Simulation summary

rSCAN gives tetragonal BaSrSn$_{2}$N$_{4}$ [I$\bar{4}$, no. 82] (remark: doubtful: the cell and its end members may not have kept one structure) an energy of mixing from BaSnN2 and SrSnN2 in the I-42d structure of 11.51 meV/atom.